{"compound": "WRe", "space_group": "P4/nmm", "system": "(211) surface", "method": "PBEsol", "work function [eV]": 4.45}
{"compound": "V2MnFe6Al3", "space_group": "Immm", "system": "(100) surface", "method": "r2SCAN", "work function [eV]": 4.67}
{"compound": "orthorhombic N₃Re", "space_group": "Pmmn", "system": "(001) facet", "method": "r2SCAN", "work function [eV]": 6.49}
{"compound": "orthorhombic B₄LaRu", "space_group": "Pbam", "system": "(211) facet", "method": "r2SCAN", "work function [eV]": 3.42}
{"compound": "monoclinic C₃Hf₂Mo₂", "space_group": "C2/m", "system": "(201) facet", "method": "r2SCAN", "work function [eV]": 3.89}
{"compound": "rhombohedral SbSn₄", "space_group": "R3̄m", "system": "(011̄5) facet", "method": "r2SCAN", "work function [eV]": 4.24}
{"compound": "monoclinic C₃Sc₂Si₃W₄", "space_group": "C2/m", "system": "(132̄) facet", "method": "r2SCAN", "work function [eV]": 4.04}
{"compound": "tetragonal IrO₂ (iridium dioxide)", "space_group": "P4₂/mnm", "system": "(310) facet", "method": "r2SCAN", "work function [eV]": 5.81}
{"compound": "YB2C2", "space_group": "I4/mcm", "system": "(116) surface", "method": "r2SCAN", "work function [eV]": 2.88}
{"compound": "monoclinic S₅Sc₄SiY₂", "space_group": "C2/m", "system": "(131) facet", "method": "r2SCAN", "work function [eV]": 2.83}
{"compound": "Zr2CoNiGeSb", "space_group": "P21/m", "system": "(001) surface", "method": "r2SCAN", "work function [eV]": 4.43}
{"compound": "W2PN", "space_group": "P-6m2", "system": "(0001) surface", "method": "r2SCAN", "work function [eV]": 5.48}
{"compound": "rhombohedral N₇NbTi₆", "space_group": "R3̄", "system": "(32̄1̄2) facet", "method": "r2SCAN", "work function [eV]": 2.78}
{"compound": "tetragonal Os₂RuZr₆", "space_group": "I4/mmm", "system": "(109) facet", "method": "r2SCAN", "work function [eV]": 4.21}
{"compound": "rhombohedral Te₄TlY₂", "space_group": "R3̄m", "system": "(0001) facet", "method": "r2SCAN+rVV10", "work function [eV]": 6.33}
{"compound": "orthorhombic CuS₂ (copper disulphide)", "space_group": "Pnnm", "system": "(101) facet", "method": "r2SCAN+rVV10", "work function [eV]": 5.31}
{"compound": "monoclinic In₆Mg₅", "space_group": "C2/m", "system": "(201̄) facet", "method": "r2SCAN", "work function [eV]": 3.86}
{"compound": "tetragonal Co₄LaNaP₄", "space_group": "P4/mmm", "system": "(001) facet", "method": "r2SCAN", "work function [eV]": 2.10}
{"compound": "tetragonal BiNd₂O₂", "space_group": "I4/mmm", "system": "(102) facet", "method": "PBEsol", "work function [eV]": 3.31}
{"compound": "CoAs", "space_group": "Pnma", "system": "(210) surface", "method": "r2SCAN", "work function [eV]": 4.99}
{"compound": "hexagonal Au₂Bi₃", "space_group": "P6₃/mmc", "system": "(101̄4) facet", "method": "r2SCAN+rVV10", "work function [eV]": 4.39}
{"compound": "PtC", "space_group": "Fm-3m", "system": "(110) surface", "method": "r2SCAN", "work function [eV]": 5.32}
{"compound": "antiperovskite tetracobalt nitride", "system": "(111) facet", "method": "r2SCAN", "work function [eV]": 5.26}
{"compound": "BaIr2P2", "space_group": "I4/mmm", "system": "(105) surface", "method": "r2SCAN", "work function [eV]": 3.02}